| compound | symmetry | system | functional | remark | result |
|---|---|---|---|---|---|
| TaNb6 | I4/mmm, no. 139 | +2.4% biaxial strain in the (001) plane | PBEsol | doubtful | E_strained − E_unstrained 12.51 meV atom⁻¹ |
| CaAt2 | P-3m1 | +1% biaxial strain in the (0001) plane | PET-MAD-S 1.6+D3(BJ) (machine-learned potential) | - | E_strained − E_unstrained 0.655 meV atom⁻¹; average in-plane stress (tensile positive) 0.240 GPa |
| Nb4Al | Fmmm | -0.75% uniaxial strain along [001] | PET-OMAD-S (machine-learned potential) | - | E_strained − E_unstrained 0.288 meV atom⁻¹; tension-positive uniaxial stress -0.753 GPa |
| HT-TiPtGe | Pnma, no. 62 | +3% shear strain between [001] and [100] | PBEsol | - | E_strained − E_unstrained 3.843 meV atom⁻¹; shear stress component 2.672 GPa |
| Ge5Si4C3 | Pm, no. 6 | +5.4% shear strain between [001] and [010] | SevenNet-0 (machine-learned potential) | - | E_strained − E_unstrained 4.339 meV atom⁻¹; shear stress component 1.504 GPa |
| CsRbNaYCl6 | F-43m | -0.8% biaxial strain in the (001) plane | PBEsol | - | E_strained − E_unstrained 0.788 meV atom⁻¹; average in-plane stress (tensile positive) -0.424 GPa |
| Cu2HgTiS4 | I-42m, no. 121 | +2.25% uniaxial strain along [100] | r²SCAN | - | E_strained − E_unstrained 1.191 meV atom⁻¹; tension-positive uniaxial stress 0.894 GPa |
| Al6N2P3As | P3m1, no. 156 | +2% biaxial strain in the (0001) plane | LDA | - | E_strained − E_unstrained 7.906 meV atom⁻¹; average in-plane stress (tensile positive) 3.678 GPa |
| CeZnIn | P6_3/mmc, no. 194 | +0.75% biaxial strain in the (11-20) plane | SevenNet-0 (machine-learned potential) | - | E_strained − E_unstrained 0.384 meV atom⁻¹; average in-plane stress (tensile positive) 0.343 GPa |
| Hg5S2Te3 | I-4m2, no. 119 | +2.25% shear strain between [001] and [110] | SG4 | - | E_strained − E_unstrained 0.710 meV atom⁻¹; shear stress component 0.325 GPa |
| GeSi4C2 | R3m, no. 160 | +1% biaxial strain in the (0001) plane | PET-OMAD-S (machine-learned potential) | - | E_strained − E_unstrained 1.961 meV atom⁻¹; average in-plane stress (tensile positive) 2.101 GPa |
| Pb4Mg2Se5Te | P-3m1, no. 164 | -1.2% biaxial strain in the (11-20) plane | PET-OMAD-S (machine-learned potential) | - | E_strained − E_unstrained 2.092 meV atom⁻¹; average in-plane stress (tensile positive) -1.071 GPa |
| GeS2 | I-42d | +1.5% uniaxial strain along [001] | PET-OMat-S (machine-learned potential) | - | E_strained − E_unstrained 0.347 meV atom⁻¹; tension-positive uniaxial stress 0.235 GPa |
| Ba6SiGeO2 | I-42m, no. 121 | +3% uniaxial strain along [110], other dimensions held | PBEsol | - | E_strained − E_unstrained 5.109 meV atom⁻¹; tension-positive uniaxial stress 1.903 GPa |
| SrPb5Te6 | C2/m | +1.5% biaxial strain in the (001) plane | MACE-MPA-0 (machine-learned potential) | - | E_strained − E_unstrained 2.506 meV atom⁻¹; average in-plane stress (tensile positive) 0.739 GPa |
| RhAlCu2 | Pmm2, no. 25 | -2% biaxial strain in the (001) plane | SevenNet-0 (machine-learned potential) | - | E_strained − E_unstrained 4.689 meV atom⁻¹; average in-plane stress (tensile positive) -2.823 GPa |